{"compound": "PdSbS", "space_group": "Pca21", "method": "r2SCAN meta-GGA", "g(EF) [per eV per atom]": 0.52}
{"compound": "Y₂ScRhGa₃Ge₂", "space_group": "#38", "method": "r2SCAN meta-GGA", "enthalpy of formation [eV atom⁻¹]": -0.9}
{"compound": "C11H14BrKN4O2Pt", "space_group": "C2/m", "method": "r2SCAN+rVV10", "enthalpy of formation [eV atom⁻¹]": -0.2}
{"compound": "KNa₂CuBr₄", "space_group": "#63", "method": "r2SCAN+rVV10", "conduction-band density-of-states effective mass [m₀]": 0.35, "Nc at 300 K [cm^-3]": 5.2e+18, "gap to the next-higher conduction band [eV]": 0.65, "mh* [m₀]": 3.1, "m*_DOS,h [m₀]": 7.8, "VB effective density of states at 300 K [cm^-3]": 5.5e+20}
{"compound": "MnTeO₂", "space_group": "#166", "method": "r2SCAN+U", "g(EF) [per eV per atom]": 0.28}
{"compound": "Nb₃NiRu₂", "space_group": "#65", "method": "r2SCAN meta-GGA", "unscreened free-carrier plasma energy ħω_p [eV]": 2.82, "minimum unscreened plasma energy over polarizations [eV]": 2.13, "energy of the lowest-lying plasmon [eV]": 14.12, "solar absorptance of an opaque sample [%]": 39, "visible transmittance T_vis at a film thickness of 10 nm [%]": 15, "width of the energy range where the principal components of Re ε differ in sign [eV]": 0.00}
{"compound": "C₁₄H₃₄CuN₄O₁₈S₂", "space_group": "#2", "method": "r2SCAN+rVV10", "Vzz(Cu) [×10²¹ V/m²]": -21.5, "EFG asymmetry parameter η at the Cu site": 0.04, "magnitude of the Cu quadrupole coupling constant [MHz]": 114, "highest pure quadrupole resonance frequency of copper [MHz]": 57.1, "Vzz(S) [×10²¹ V/m²]": -1.32, "EFG asymmetry parameter η at the S site": 0.50}
{"compound": "Sc₃CoAl₃Sn₂", "space_group": "#189", "method": "r2SCAN meta-GGA", "Vzz(Sn) [×10²¹ V/m²]": -10.6, "EFG asymmetry parameter η at the Sn site": 0.00}